Crystal; Symmetry; System; Functional; Result; measured
Ca₃Mg₂Al; Cmmm; neutral Ca monovacancy (next to 3 Al, 6 Ca and 5 Mg), 36-atom simulation cell; TM; average DOS within approximately ±0.4 eV of the Fermi level 0.725 states/eV per atom; -
elemental gallium (Ga); Cmcm; (110) surface, slab thickness = 7.9 Å; DFT-LDA; average DOS within approximately ±0.4 eV of the Fermi level 0.348 states/eV per atom; -
Cd₂Zn₃S₂Te₃; Cm; -; r2SCAN meta-GGA; "lattice parameter along the a axis 7.357 Å; length of lattice vector b 4.253 Å; lattice constant c 17.61 Å; crystallographic density Dx 5.283 g/cm³; mean nearest-neighbour distance 2.549 Å; mean bond length at the S site for 4-fold coordination 2.524 Å"; -
La₄Se₃S₅; P1; -; r2SCAN meta-GGA; "lattice parameter along the a axis 4.189 Å; length of lattice vector b 8.338 Å; lattice constant c 8.378 Å; crystallographic density Dx 5.408 g/cm³; mean nearest-neighbour distance 2.721 Å; mean nearest-neighbour (NN) separation for selenium 2.528 Å"; -
TiAu2; I4/mmm; W substituting for Au, 1 in 18; r2SCAN meta-GGA; "lattice parameter along the a axis 3.422 Å; lattice constant c 8.627 Å; average distance from the dopant site to its 10 nearest neighbors 2.783 Å; change in average atomic volume -0.187 %"; -
Pb₃Zn₂S₅(010) surface; C2/m; slab thickness = 8.2 Å; rev-vdW-DF2; calculated band-gap energy 1.42 eV; -
double perovskite MgLa₂GeO₆; -; Nb substituting for La, 1 out of 8; DFT (PBEsol); "lattice parameter along the a axis 5.500 Å; lattice constant c 13.30 Å; average distance from the dopant site to its 3 nearest neighbors 2.173 Å; change in average atomic volume -0.064 %"; -
TaPt; Pmma; -; HSEsol; calculated band-gap energy 0.00 eV; TaPt (phase not stated): band gap 0 eV (a metal, no gap)